| crystal | symmetry | functional | remark | result |
|---|---|---|---|---|
| ordered Mg0.5Cd0.5Al2O4 | F-43m, #216 | r2SCAN+D3(BJ) | - | volume 10 Å³/atom |
| AgCu5 | P4/mmm, #123 | DFT (LDA) | - | formation enthalpy 0.1 eV/atom |
| ordered Sn1.5Si1.5N4 | R-3m, #166 | MACE-MPA-0 (machine-learned potential) | - | modulus of rigidity (Hill average) 107.9 GPa; Young's modulus (Voigt–Reuss–Hill average) 273.4 GPa; C11 360.6 GPa; C12 133.8 GPa; C13 95.27 GPa; C33 394.1 GPa |
| Fr2CsHF2 | C2/m, #12 | DFT (r2SCAN) | - | density 5.688 g/cm^3; mean nearest-neighbour distance 3.068 angstrom; unit-cell edge length a 22.93 angstrom; cell length b 4.389 angstrom; lattice constant c 7.600 angstrom; lattice angle β of the conventional cell 109.4 ° |
| NbVMo2 | F-43m | hybrid DFT (HSE06) | without LO-TO splitting | top zone-centre optical mode 291 1/cm |
| Mg2Pb3S3Se2 | R-3m, #166 | DFT (r2SCAN) | - | formation enthalpy -1.0 eV/atom |
| SrLaAg2Sb2 | P-3m1, #164 | DFT-PBEsol | without LO-TO splitting | top zone-centre optical mode 173 1/cm |
| GaSiO3 | P-31m, #162 | MACE-MPA-0+D3(BJ) (machine-learned potential) | - | formation enthalpy -2.5 eV/atom |